DFT results

Task: estimate the RPBE on rescaled rev-vdW-DF2 geometries result for N absorbed interstitially just beneath the Al<sub>3</sub>Sc(111) surface with Al/Sc termination (weakest-bound N at 4.6 atoms/nm² (4/cell), most stable site at 2.15–4.3 Å depth, others still adsorbed) (remark: the same calculation in rev-vdW-DF2 missed its lab check on pure metals).
Answer: energy referenced to nitrogen adsorbed on the surface 0.60 eV